Calculated properties

fluorinated monoclinic HfO2(001), with 7.6 bridging F per nm², after adsorbing 1.9 HF per nm², 1.05 nm² cell by r2SCAN+rVV10 (remark: the starting surface has a lower form) -> avg. Bader partial charge prior to modification, surface O binding 1 added H -1.22 e, mean Bader charge of surface O bonded to 1 added H, after modification -1.30 e, mean d(O–Hf) of intact back bonds, pre-modification, surface O receiving 1 added H 1.942 Å, mean O–Hf back-bond length after modification, intact back bonds of surface O bonded to 1 added H 2.084 Å
hydroxylated α-Al<sub>2</sub>O<sub>3</sub>(0001) with 15.3 × 10¹⁴ bridging OH cm⁻², after replacing 5.1 × 10¹⁴ OH cm⁻² by Br, periodic surface cell, 1.37 nm² in area by r2SCAN+rVV10 (remark: a rebuilt layer, which a real surface needn't reach) -> avg. Bader partial charge prior to modification, surface Al binding 1 added Br 2.60 e, mean Bader charge of surface Al bonded to 1 added Br, after modification 2.55 e, mean d(Al–O) of intact back bonds, pre-modification, surface Al receiving 1 added Br 1.884 Å, mean Al–O back-bond length after modification, intact back bonds of surface Al bonded to 1 added Br 1.823 Å
α-quartz SiO<sub>2</sub>(0001), 9.7 geminal silanols/nm², after 6.3 OH/nm² were exchanged for F, periodic surface cell, 1.44 nm² in area by r2SCAN+rVV10 -> avg. Bader partial charge prior to modification, surface Si binding 1 added F 3.35 e, mean Bader charge of surface Si bonded to 1 added F, after modification 3.36 e, mean d(Si–O) of intact back bonds, pre-modification, surface Si receiving 1 added F 1.620 Å, mean Si–O back-bond length after modification, intact back bonds of surface Si bonded to 1 added F 1.612 Å
β-Si<sub>3</sub>N<sub>4</sub>(10-10) after adsorption of 1.5 chlorine atoms per nm² on the clean surface, periodic surface cell, 1.32 nm² in area by r2SCAN+rVV10 (remark: a rebuilt layer, which a real surface needn't reach) -> avg. Bader partial charge prior to modification, surface Si binding 1 added Cl 3.11 e, mean Bader charge of surface Si bonded to 1 added Cl, after modification 3.19 e, mean d(Si–N) of intact back bonds, pre-modification, surface Si receiving 1 added Cl 1.666 Å, mean Si–N back-bond length after modification, intact back bonds of surface Si bonded to 1 added Cl 1.720 Å
a rearranged form of fluorinated β-Ga2O3(010), with terminal F and bridging F, after adsorbing 5.8 HF per nm², 1.37 nm² cell by r2SCAN+rVV10 (remark: a rebuilt layer, which a real surface needn't reach) -> avg. Bader partial charge prior to modification, surface Ga binding 1 added F 2.08 e, mean Bader charge of surface Ga bonded to 1 added F, after modification 2.13 e, mean back-bond length before the modification step for surface gallium that takes up 1 added F (only bonds to fluorine and oxygen that remain intact) 1.962 Å, bond distance averaged over the intact back bonds from surface Ga carrying 1 added F to its F and O neighbors, after modification 1.943 Å
wurtzite ZnO(10-10) (initially clean) at a coverage of 4.5 HF/nm², periodic surface cell, 1.34 nm² in area by r2SCAN+rVV10 (remark: a rebuilt layer, which a real surface needn't reach) -> avg. Bader partial charge prior to modification, surface O binding 1 added H -1.24 e, mean Bader charge of surface O bonded to 1 added H, after modification -1.27 e, mean d(O–Zn) of intact back bonds, pre-modification, surface O receiving 1 added H 1.885 Å, mean O–Zn back-bond length after modification, intact back bonds of surface O bonded to 1 added H 2.027 Å
Si(100)-(2×1):Cl (one Cl on each dimer atom) with 3.4 Cl per nm² replaced by F, periodic surface cell, 1.18 nm² in area by r2SCAN+rVV10 -> avg. Bader partial charge prior to modification, surface Si binding 1 added F 0.74 e, mean Bader charge of surface Si bonded to 1 added F, after modification 0.91 e, starting mean length of the surviving Si–Si back bonds at surface Si to which 1 added F will be bonded 2.377 Å, average backbond length to Si after the modification for surface Si bound to 1 of the added F (intact backbonds only) 2.378 Å
Cl-adsorbed Al(100) (θ = 9.4 Cl/nm², initially adsorbate-free surface), periodic surface cell, 1.27 nm² in area by r2SCAN+rVV10 (remark: a rebuilt layer, which a real surface needn't reach) -> avg. Bader partial charge prior to modification, surface Al binding 1 added Cl 0.00 e, starting mean length of the surviving Al–Al back bonds at surface Al to which 1 added Cl will be bonded 2.843 Å, average backbond length to Al after the modification for surface Al bound to 1 of the added Cl (intact backbonds only) 2.799 Å